Relaxed structures from a DFT study of these cases:
- the reaction Hf* + CNCH3(g) → Hf(CNCH3)* at a top Hf atom (originally bonded to 4 O and 3 Cl) on chlorinated monoclinic HfO2(-111), with 9.2 Cl per nm²
- the reaction Hf(CNCH3)* + 4 Cl* → Hf vacancy + HfCl4(CNCH3)(g) at a top Hf atom (originally bonded to 4 O and 3 Cl) on chlorinated monoclinic HfO2(-111), with 9.2 Cl per nm²
- the reaction Hf* + 4 Cl* → Hf vacancy + HfCl4(g) at a top Hf atom (originally bonded to 4 O and 3 Cl) on chlorinated monoclinic HfO2(-111), with 9.2 Cl per nm²
- the reaction Hf* + 4 Cl* + CNCH3(g) → Hf vacancy + HfCl4(CNCH3)(g) at a top Hf atom (originally bonded to 4 O and 3 Cl) on chlorinated monoclinic HfO2(-111), with 9.2 Cl per nm²
- a top Hf atom (originally bonded to 4 O and 3 Cl) carrying 1 CNCH3 on chlorinated monoclinic HfO2(-111), with 9.2 Cl per nm²

They can include metastable forms and reference structures, such as a clean host or a free molecule. Learned potentials proposed many of the starting structures, and made any amorphous part.

A slab (2 C, 24 Cl, 3 H, 36 Hf, 1 N and 60 O atoms), relaxed in r2SCAN+rVV10 with the first 42 atoms held:
126
Lattice="11.8704 0 0 -4.9449 11.0328 0 0 0 30" pbc="T T F"
Cl 4.511 2.11 6
Cl -1.092 5.788 6.001
Cl 5.171 9.465 6
Cl -0.351 2.509 6.469
Cl 5.913 6.187 6.468
Cl 0.31 9.863 6.469
Cl 7.944 3.608 6.684
Cl 2.34 7.286 6.684
Cl -3.265 10.963 6.684
Cl 7.888 0.628 6.99
Cl 2.283 4.305 6.99
Cl -3.322 7.982 6.99
O 10.39 0.469 8.192
Hf 9.594 2.335 8.177
O 4.785 4.146 8.191
Hf 3.989 6.012 8.177
O -0.821 7.824 8.192
Hf -1.616 9.69 8.177
Hf 3.752 2.41 8.281
Hf -1.853 6.087 8.281
Hf 4.413 9.765 8.281
O 4.139 0.48 8.472
O -1.466 4.158 8.473
O 4.799 7.835 8.473
Hf 6.124 0.074 8.667
Hf 0.519 3.752 8.666
Hf 6.784 7.429 8.666
O 1.78 2.051 8.759
O 8.045 5.729 8.76
O 2.44 9.406 8.759
Hf 0.452 0.42 8.874
Hf 6.717 4.098 8.874
Hf 1.112 7.775 8.874
O 5.896 2.092 9.122
O 0.29 5.77 9.121
O 6.556 9.447 9.121
O -0.585 2.196 9.509
O 5.681 5.873 9.509
O 0.076 9.551 9.509
O 8.383 2.891 9.671
O 2.777 6.569 9.671
O -2.828 10.246 9.671
O 3.764 2.923 10.386
O -1.842 6.605 10.373
O 4.421 10.274 10.392
O 6.633 0.187 10.747
O 1.015 3.864 10.741
O 7.278 7.55 10.751
O 0.227 0.293 10.981
O 6.491 3.966 10.992
O 0.89 7.648 10.986
Hf 5.446 2.036 11.285
Hf -0.165 5.705 11.271
Hf 6.103 9.388 11.276
O 4.201 0.411 11.436
O -1.421 4.085 11.441
O 4.855 7.765 11.459
Hf -0.278 2.314 11.62
Hf 0.393 9.668 11.627
Hf -2.672 10.849 11.649
Hf 8.524 3.476 11.662
Hf 5.98 6.008 11.665
Hf 2.925 7.161 11.678
O 9.668 1.685 11.828
O -1.532 9.051 11.836
O 4.066 5.369 11.855
Hf 8.428 0.053 11.983
Hf 2.825 3.736 11.969
Hf -2.778 7.418 11.956
O 1.756 1.828 12.281
O 8.01 5.506 12.279
O 2.422 9.171 12.303
O 7.238 1.896 12.522
O 1.63 5.588 12.484
O -3.959 9.283 12.484
O 4.501 2.84 12.887
O -1.122 6.496 12.864
O 5.157 10.18 12.89
O -0.122 2.909 13.634
O 0.55 10.272 13.641
O 8.837 3.578 13.745
O 6.103 6.559 13.728
O -2.331 10.976 13.731
O 3.246 7.262 13.773
O 2.389 3.692 14.127
O -3.216 7.372 14.108
O 3.044 11.01 14.16
Hf 1.552 1.694 14.402
Hf 7.793 5.368 14.388
O 0.827 7.43 14.436
Hf 2.214 9.014 14.424
O 0.223 0.077 14.463
O 6.471 3.728 14.518
Hf 2.106 5.713 14.529
Hf -3.443 9.4 14.505
Hf 7.733 2.01 14.566
O 9.718 1.599 14.8
O -1.48 8.992 14.815
O 4.078 5.313 14.947
Hf 4.498 3.383 14.999
Hf -1.126 7.047 14.958
Hf 5.179 10.705 14.967
O 3.455 1.654 15.149
Hf -1.375 3.443 15.119
O -2.176 5.309 15.121
Hf -0.684 10.821 15.131
O 4.128 8.964 15.197
Hf 4.894 7.103 15.367
Cl 0.331 5.084 16.181
Cl 6.771 8.851 16.191
Cl 5.996 1.472 16.264
Cl 0.318 2.148 16.592
Cl 6.791 5.806 16.625
Cl 0.963 9.554 16.605
Cl 2.614 6.922 16.729
Cl 8.642 3.182 16.841
Cl -2.583 10.628 16.818
Cl -1.72 7.338 17.301
Cl 4.559 11 17.326
Cl 3.899 3.67 17.359
C 4.95 7.628 17.722
N 4.962 7.956 18.83
C 4.947 8.497 20.132
H 4.481 9.481 20.083
H 5.969 8.591 20.496
H 4.378 7.844 20.791

A slab (2 C, 24 Cl, 3 H, 36 Hf, 1 N and 60 O atoms), relaxed in r2SCAN+rVV10 with the first 42 atoms held:
126
Lattice="11.8704 0 0 -4.9449 11.0328 0 0 0 30" pbc="T T F"
Cl 4.511 2.11 6
Cl -1.092 5.788 6.001
Cl 5.171 9.465 6
Cl -0.351 2.509 6.469
Cl 5.913 6.187 6.468
Cl 0.31 9.863 6.469
Cl 7.944 3.608 6.684
Cl 2.34 7.286 6.684
Cl -3.265 10.963 6.684
Cl 7.888 0.628 6.99
Cl 2.283 4.305 6.99
Cl -3.322 7.982 6.99
O 10.39 0.469 8.192
Hf 9.594 2.335 8.177
O 4.785 4.146 8.191
Hf 3.989 6.012 8.177
O -0.821 7.824 8.192
Hf -1.616 9.69 8.177
Hf 3.752 2.41 8.281
Hf -1.853 6.087 8.281
Hf 4.413 9.765 8.281
O 4.139 0.48 8.472
O -1.466 4.158 8.473
O 4.799 7.835 8.473
Hf 6.124 0.074 8.667
Hf 0.519 3.752 8.666
Hf 6.784 7.429 8.666
O 1.78 2.051 8.759
O 8.045 5.729 8.76
O 2.44 9.406 8.759
Hf 0.452 0.42 8.874
Hf 6.717 4.098 8.874
Hf 1.112 7.775 8.874
O 5.896 2.092 9.122
O 0.29 5.77 9.121
O 6.556 9.447 9.121
O -0.585 2.196 9.509
O 5.681 5.873 9.509
O 0.076 9.551 9.509
O 8.383 2.891 9.671
O 2.777 6.569 9.671
O -2.828 10.246 9.671
O 3.763 2.921 10.354
O -1.875 6.581 10.418
O 4.447 10.286 10.387
O 6.618 0.185 10.729
O 0.991 3.861 10.727
O 7.289 7.541 10.764
O 0.235 0.278 10.995
O 6.496 3.987 10.963
O 0.883 7.645 10.998
Hf 5.467 2.006 11.231
Hf -0.184 5.7 11.262
Hf 6.104 9.381 11.281
O 4.852 7.763 11.415
O 4.211 0.407 11.502
O -1.412 4.086 11.539
Hf -0.274 2.296 11.636
Hf 5.97 5.973 11.564
Hf 0.401 9.648 11.65
Hf 8.509 3.466 11.725
Hf 2.912 7.195 11.718
Hf -2.675 10.817 11.686
O 4.054 5.379 11.837
O -1.554 9.034 11.812
Hf 8.384 0.101 11.944
O 9.676 1.691 11.853
Hf 2.788 3.772 11.908
Hf -2.8 7.436 12.023
O 1.779 1.825 12.279
O 2.472 9.21 12.265
O 7.224 1.967 12.438
O 7.949 5.494 12.393
O 1.574 5.568 12.472
O -3.959 9.268 12.565
O 4.517 2.904 12.781
O -1.086 6.559 12.913
O 5.167 10.189 12.893
O 0.498 9.996 13.645
O -0.181 2.712 13.672
O 3.031 7.237 13.764
O -2.309 10.958 13.8
O 8.852 3.516 13.891
O 8.035 0.091 14.02
O 2.535 3.722 14.03
Cl 5.78 6.721 14.003
O -3.224 7.33 14.187
Hf 1.538 1.666 14.405
Hf 7.84 5.343 14.52
Hf 1.929 5.688 14.544
Hf 2.252 9.023 14.475
O 0.249 0.09 14.575
O 5.637 1.386 14.726
Hf 7.597 1.981 14.735
Hf 4.54 3.134 14.74
O 6.46 3.854 14.665
Hf -3.438 9.371 14.68
Hf 5.093 10.684 14.851
O 0.118 5.057 15.048
Hf -1.062 6.903 14.951
O 0.925 7.455 15.035
O -1.47 8.904 14.975
Hf -0.633 10.874 15.13
Hf -1.271 3.482 15.21
O 9.654 1.583 15.387
O 3.322 1.699 15.438
O -2.272 5.266 15.436
O 3.864 9.297 15.53
Cl 3.71 5.122 16.274
Cl 6.549 8.947 16.261
Cl 0.649 2.486 16.604
Cl 1.074 9.986 16.683
Cl -2.554 10.513 16.921
Cl 7.2 5.853 16.996
Cl 7.216 2.209 17.11
Cl -1.32 7.184 17.544
Cl 10.038 3.718 17.945
H 6.726 10.525 18.708
Hf 8.957 5.685 18.884
C 8.063 7.818 19.295
N 7.669 8.887 19.472
C 7.197 10.207 19.638
H -3.829 10.86 19.855
Cl 7.249 4.71 20.132
H 6.478 10.232 20.454
Cl -1.498 6.036 20.704

A slab (2 C, 24 Cl, 3 H, 36 Hf, 1 N and 60 O atoms), relaxed in r2SCAN+rVV10 with the first 42 atoms held:
126
Lattice="11.8704 0 0 -4.9449 11.0328 0 0 0 30" pbc="T T F"
Cl 4.511 2.11 6
Cl -1.092 5.788 6.001
Cl 5.171 9.465 6
Cl -0.351 2.509 6.469
Cl 5.913 6.187 6.468
Cl 0.31 9.863 6.469
Cl 7.944 3.608 6.684
Cl 2.34 7.286 6.684
Cl -3.265 10.963 6.684
Cl 7.888 0.628 6.99
Cl 2.283 4.305 6.99
Cl -3.322 7.982 6.99
O 10.39 0.469 8.192
Hf 9.594 2.335 8.177
O 4.785 4.146 8.191
Hf 3.989 6.012 8.177
O -0.821 7.824 8.192
Hf -1.616 9.69 8.177
Hf 3.752 2.41 8.281
Hf -1.853 6.087 8.281
Hf 4.413 9.765 8.281
O 4.139 0.48 8.472
O -1.466 4.158 8.473
O 4.799 7.835 8.473
Hf 6.124 0.074 8.667
Hf 0.519 3.752 8.666
Hf 6.784 7.429 8.666
O 1.78 2.051 8.759
O 8.045 5.729 8.76
O 2.44 9.406 8.759
Hf 0.452 0.42 8.874
Hf 6.717 4.098 8.874
Hf 1.112 7.775 8.874
O 5.896 2.092 9.122
O 0.29 5.77 9.121
O 6.556 9.447 9.121
O -0.585 2.196 9.509
O 5.681 5.873 9.509
O 0.076 9.551 9.509
O 8.383 2.891 9.671
O 2.777 6.569 9.671
O -2.828 10.246 9.671
O 3.785 2.924 10.361
O -1.876 6.605 10.407
O 4.443 10.296 10.422
O 6.637 0.201 10.74
O 0.999 3.859 10.723
O 7.284 7.556 10.756
O 0.23 0.277 10.999
O 6.497 3.966 10.982
O 0.881 7.654 10.987
Hf 5.48 2 11.235
Hf -0.204 5.715 11.277
Hf 6.111 9.37 11.298
O 4.836 7.767 11.365
O 4.202 0.411 11.456
O -1.432 4.088 11.476
Hf -0.277 2.299 11.618
Hf 5.986 5.981 11.565
Hf 0.377 9.663 11.613
Hf 8.513 3.495 11.733
Hf 2.92 7.188 11.694
Hf -2.683 10.824 11.695
O -1.552 9.051 11.843
O 9.671 1.693 11.869
Hf 2.793 3.768 11.896
O 4.073 5.367 11.865
Hf 8.431 0.068 12.009
Hf -2.795 7.422 12.041
O 1.793 1.835 12.262
O 2.417 9.22 12.264
O 7.934 5.533 12.385
O 1.593 5.575 12.438
O 7.243 1.918 12.523
O -3.964 9.282 12.564
O 4.506 2.817 12.819
O -1.106 6.55 12.903
O 5.163 10.127 12.955
O -0.123 2.84 13.591
O 0.471 10.112 13.636
O 3.037 7.273 13.725
O 8.841 3.61 13.828
O -2.306 11.005 13.812
Cl 5.828 6.876 13.917
O 2.542 3.748 14.021
O -3.18 7.373 14.199
O 3.109 10.979 14.191
Hf 1.558 1.766 14.378
Hf 2.142 9.032 14.381
O 0.255 0.216 14.452
Hf 1.903 5.721 14.494
Hf 7.669 1.997 14.65
O 6.443 3.883 14.599
Hf 7.8 5.416 14.621
Hf -3.493 9.404 14.672
Hf 4.56 3.17 14.763
O 0.864 7.531 14.815
O 0.1 5.11 14.95
O 5.726 1.468 15.029
O 9.773 1.585 14.965
Hf 5.292 10.699 14.955
Hf -1.304 3.553 15.086
Hf -1.104 6.958 15.059
O -1.517 8.99 15.122
Hf -0.646 10.908 15.143
O 3.312 1.717 15.467
O -2.28 5.303 15.484
O 6.774 9.247 15.905
Cl 3.943 8.722 16.025
Cl 3.701 5.151 16.232
Cl 0.501 2.633 16.595
Cl 1.067 10.016 16.676
Cl 7.024 6.193 16.8
Cl 8.25 2.956 16.887
Cl -2.777 10.586 17.023
Cl 10.204 0.203 17.531
Cl -0.676 6.985 17.451
Hf 6.847 9.36 17.967
C 8.315 7.833 18.949
Cl 5.236 8.051 19.029
H 9.462 5.095 19.581
N -3.001 7.042 19.576
Cl -4.365 10.637 19.861
C -2.324 5.982 20.21
H -1.274 6.248 20.323
H 9.095 5.799 21.184

A slab (2 C, 24 Cl, 3 H, 36 Hf, 1 N and 60 O atoms), relaxed in r2SCAN+rVV10 with the first 42 atoms held:
126
Lattice="11.8704 0 0 -4.9449 11.0328 0 0 0 30" pbc="T T F"
Cl 4.511 2.11 6
Cl -1.092 5.788 6.001
Cl 5.171 9.465 6
Cl -0.351 2.509 6.469
Cl 5.913 6.187 6.468
Cl 0.31 9.863 6.469
Cl 7.944 3.608 6.684
Cl 2.34 7.286 6.684
Cl -3.265 10.963 6.684
Cl 7.888 0.628 6.99
Cl 2.283 4.305 6.99
Cl -3.322 7.982 6.99
O 10.39 0.469 8.192
Hf 9.594 2.335 8.177
O 4.785 4.146 8.191
Hf 3.989 6.012 8.177
O -0.821 7.824 8.192
Hf -1.616 9.69 8.177
Hf 3.752 2.41 8.281
Hf -1.853 6.087 8.281
Hf 4.413 9.765 8.281
O 4.139 0.48 8.472
O -1.466 4.158 8.473
O 4.799 7.835 8.473
Hf 6.124 0.074 8.667
Hf 0.519 3.752 8.666
Hf 6.784 7.429 8.666
O 1.78 2.051 8.759
O 8.045 5.729 8.76
O 2.44 9.406 8.759
Hf 0.452 0.42 8.874
Hf 6.717 4.098 8.874
Hf 1.112 7.775 8.874
O 5.896 2.092 9.122
O 0.29 5.77 9.121
O 6.556 9.447 9.121
O -0.585 2.196 9.509
O 5.681 5.873 9.509
O 0.076 9.551 9.509
O 8.383 2.891 9.671
O 2.777 6.569 9.671
O -2.828 10.246 9.671
O 3.766 2.913 10.353
O -1.871 6.595 10.417
O 4.449 10.289 10.415
O 6.627 0.185 10.733
O 0.997 3.866 10.73
O 7.283 7.553 10.764
O 0.229 0.268 10.996
O 6.49 3.971 10.969
O 0.887 7.653 10.993
Hf 5.473 2 11.227
Hf -0.199 5.714 11.287
Hf 6.102 9.373 11.309
O 4.846 7.764 11.406
O 4.21 0.402 11.489
O -1.423 4.083 11.497
Hf -0.272 2.29 11.6
Hf 5.991 5.968 11.56
Hf 0.387 9.65 11.641
Hf 8.505 3.492 11.733
Hf 2.921 7.189 11.705
Hf -2.675 10.813 11.679
O 4.053 5.371 11.828
O -1.553 9.039 11.833
O 9.681 1.69 11.882
Hf 2.787 3.771 11.901
Hf 8.406 0.09 11.977
Hf -2.789 7.4 12.052
O 1.779 1.815 12.273
O 2.444 9.213 12.274
O 7.943 5.516 12.373
O 7.231 1.938 12.459
O 1.596 5.601 12.471
O -3.954 9.271 12.577
O 4.497 2.855 12.785
O -1.1 6.538 12.923
O 5.157 10.146 12.966
O -0.117 2.802 13.589
O 0.498 10.031 13.666
O 8.836 3.583 13.847
O 3.067 7.301 13.78
O -2.317 11.001 13.8
Cl 5.754 6.665 13.943
O 2.525 3.74 14.019
O 8.041 0.026 14.096
O -3.205 7.32 14.227
Hf 1.527 1.711 14.404
Hf 2.195 9.038 14.427
Hf 1.939 5.727 14.531
O 0.222 0.139 14.594
O 6.453 3.813 14.582
Hf 7.811 5.365 14.639
Hf 7.606 2.003 14.678
Hf 4.541 3.147 14.732
Hf -3.433 9.373 14.657
O 5.643 1.39 14.854
Hf -1.258 3.539 15.049
O 0.13 5.117 14.991
O 0.923 7.519 14.982
O -1.47 8.946 14.968
Hf 5.137 10.738 14.954
O 9.71 1.647 15.142
Hf -1.081 6.926 15.101
Hf -0.695 10.909 15.135
O 3.284 1.732 15.457
O -2.263 5.228 15.514
O 3.687 9.35 15.847
Cl 6.51 8.745 16.009
Cl 3.739 5.094 16.225
Cl 0.477 2.615 16.615
Cl 0.991 10.025 16.798
Cl 7.046 5.748 16.894
Cl -2.664 10.527 16.889
Cl 7.564 2.319 17.067
Cl -1.126 7.154 17.501
Cl 10.195 0.133 17.631
Hf 3.467 9.433 17.869
Cl 2.537 7.315 18.266
H 8.258 7.683 18.857
C 5.306 8.467 18.876
N 6.29 8.028 19.283
C 7.553 7.532 19.677
Cl 2.609 10.594 19.71
H 7.471 6.467 19.885
H 7.883 8.074 20.563

A molecule (2 C, 4 Cl, 3 H, 1 Hf and 1 N atoms), relaxed in r2SCAN+rVV10:
11
pbc="F F F"
Hf -1.446 -1.06 1.51
Cl -2.885 -2.125 3.013
Cl -0.086 -2.88 0.961
Cl -3.024 -0.367 -0.069
Cl -0.563 0.561 2.944
C 0.046 0.041 -0.05
N 0.76 0.561 -0.795
C 1.633 1.197 -1.705
H 1.983 2.133 -1.274
H 2.482 0.544 -1.902
H 1.1 1.396 -2.633
